Q: What does PET-MAD-S 1.6+D3(BJ) (machine-learned potential) give for In4AlGaP2As4 (Cm) (-0.75% (001) biaxial strain) (remark: without LO-TO splitting)?
A: The ω_max(Γ) is 367 1/cm.